Calculated properties

* Lu$_{3}$CuO$_{6}$ [P-1]: derived from AMSET without the carriers' screening of phonons (r²SCAN's bands fitted to HSE06's, with spin-orbit coupling), and from the phonons' Boltzmann equation (r²SCAN+U) figure of merit zT at 300 K and optimal hole doping, with κ$_{l}$ from first principles 0.017
* CuZn$_{2}$GaTe$_{4}$ [I-42m]: derived from AMSET without the carriers' screening of phonons (r²SCAN's bands fitted to HSE06's, with spin-orbit coupling), and from the phonons' Boltzmann equation (r²SCAN+rVV10) figure of merit zT at 300 K and optimal hole doping, with κ$_{l}$ from first principles 0.026
* MgCdSe2 [Pna21], temperature: 300: derived from AMSET without the carriers' screening of phonons (r²SCAN's bands fitted to HSE06's, with spin-orbit coupling), and from the phonons' Boltzmann equation (r²SCAN+rVV10) figure of merit zT at 300 K and optimal hole doping, with κ$_{l}$ from first principles 0.0255
* MgGa$_{2}$N$_{2}$ [R-3m]: derived from AMSET without the carriers' screening of phonons (r²SCAN's bands fitted to HSE06's, with spin-orbit coupling), and from the phonons' Boltzmann equation (r²SCAN) figure of merit zT at 300 K and optimal hole doping, with κ$_{l}$ from first principles 0.0218
* gamma-Mg$_{2}$GeO$_{4}$: derived from AMSET without the carriers' screening of phonons (r²SCAN's bands fitted to HSE06's, with spin-orbit coupling), and from the phonons' Boltzmann equation (r²SCAN+rVV10) figure of merit zT at 300 K and optimal hole doping, with κ$_{l}$ from first principles 0.0082
* MgIn$_{2}$GeN$_{4}$ [I-42m]: derived from AMSET without the carriers' screening of phonons (r²SCAN's bands fitted to HSE06's, with spin-orbit coupling), and from the phonons' Boltzmann equation (r²SCAN+rVV10) figure of merit zT at 300 K and optimal hole doping, with κ$_{l}$ from first principles 0.0040